Computed values

diamond cubic elemental silicon, Ni(i)-Ga(Si), charge 0, spin 1/2, about Cs symmetry, nucleus: Si with 4 Si at 2.34 to 2.46 Å and 1 Ni at 2.36 Å, 2.36 Å from the atom with the most spin, mean of 2 alike; DD-PBE0 on HSE06 geometries (remark: the isotropic part lacks core polarization); isotropic ²⁹Si hyperfine coupling a 10.5 MHz; axial ²⁹Si hyperfine coupling b (A∥ = a + 2b) 1.08 MHz
β-trisilicon tetranitride, Si(N)-Mg(Si), charge 0, spin 1/2, on the N site with 3 Si at a mean 1.73 Å, about Cs symmetry, nucleus: Si with 3 N at 1.75 to 1.76 Å, with the most spin; r²SCAN on HSE06 geometries (remark: the isotropic part lacks core polarization); isotropic ²⁹Si hyperfine coupling a -638 MHz; axial ²⁹Si hyperfine coupling b (A∥ = a + 2b) -33.4 MHz
4H-SiC (space group P63mc), Mg on Si's site next to Mg on Si's site, 4H polytype, charge 0, spin 2, on the hexagonal site of Si and the quasi-cubic site of Si, about C1 symmetry, nucleus: Si with 4 C at 1.82 to 1.89 Å, 1.82 Å from the atom with the most spin; DD-PBE0 on HSE06 geometries (remark: a state with opposed spins is lower; the ground state is unsure; the isotropic part lacks core polarization); isotropic ²⁹Si hyperfine coupling a 8.45 MHz; axial ²⁹Si hyperfine coupling b (A∥ = a + 2b) -0.57 MHz